Computed values

1. Zn$_2$BaSb$_2$ (#129): HSE06 (remark: doubtful: it includes the strain energy of another functional's geometry) formation enthalpy -0.55 eV per atom
2. pyrochlore lutetium dititanate, W incorporated on the Ti sublattice (WTi), 1 out of 8: PBEsol (remark: doubtful: the moment doesn't fit the electron count, so bands are partly filled on this k-mesh) total magnetic moment per cell 1.077 μB, largest local magnetic moment (spin contribution) 0.486 μB
3. ordered Cu$_2$GeSe$_{2.5}$S$_{0.5}$ (#1): HSE06 calculated E$_g$ 0.70 eV
4. ordered K$_2$SiAs$_{0.5}$P$_{1.5}$ (#8): vdW-DF3-opt1 enthalpy of mixing ΔH$_{mix}$ from the Ibam end members K$_2$SiP$_2$ and K$_2$SiAs$_2$ 1.534 meV per atom
5. CuNiTe (#129), (001) surface plane, film thickness 17.3 Å: rVV10 (remark: doubtful: it includes the strain energy of another functional's geometry) specific surface energy 0.57 J/m^2
6. Sn$_6$Cu$_4$AuCo (#164), (10$\bar{1}$0) surface plane, film thickness 7.1 Å: MACE-MPA-0 (machine-learned potential) specific surface energy 0.66 J/m^2
7. HgNiF$_6$ (#148), Ga incorporated on the Hg sublattice (GaHg), 1 out of 4: WC total magnetic moment per cell 1 μB, largest local magnetic moment (spin contribution) 0.285 μB
8. Al$_3$CuNb$_2$ (#194), (10$\bar{1}$0) surface plane, film thickness 13.3 Å: HSE06 electron work function 4.17 eV
9. Zn$_2$AgCa$_2$P$_3$ (#194), neutral vacant Ag site (VAg), 48-atom cell, μ$_i$ = μ$_i$(pure element): HSE06 (remark: doubtful: it includes the strain energy of another functional's geometry) formation energy 0.15 eV
10. ordered Si$_{0.5}$Ge$_{0.125}$Sn$_{0.375}$ (#25), neutral vacant Si site (VSi) (site 3 of 3), 32-atom simulation cell: r²SCAN mean outward displacement of first-shell atoms from the defect site -0.374 Å, maximum host-atom displacement Δr$_{max}$ 0.606 Å
11. InCo$_2$Y (#51), Al incorporated on the In sublattice (AlIn), 1 out of 8: r²SCAN substitution energy E$_{sub}$ 0.03 eV
12. NbZrHf$_2$S$_8$ (#6), neutral vacant S site (VS) (site 5 of 8), 24-atom cell, μ$_i$ = μ$_i$(pure element): HSE06+D3(BJ) (remark: doubtful: it includes the strain energy of another functional's geometry) formation energy 4.26 eV
13. 2H-NbSe2 (P63/mmc), W substituting for Nb, 1 in 8: PBEsol (remark: doubtful: it includes the strain energy of another functional's geometry) substitution energy E$_{sub}$ 1.03 eV
14. AlTi$_4$N$_3$ MAX phase: r2SCAN+rVV10 formation enthalpy -1.71 eV per atom
15. La3ZnIn2 (P4/mmm): PBEsol volume per atom 28.0 Å³ per atom
16. ordered Cd$_{0.5}$Hg$_{0.5}$Te (#156), Al incorporated on the Cd sublattice (AlCd) (site 3 of 3), 1 out of 9: mBEEF (remark: doubtful: it includes the strain energy of another functional's geometry) substitution energy E$_{sub}$ 0.35 eV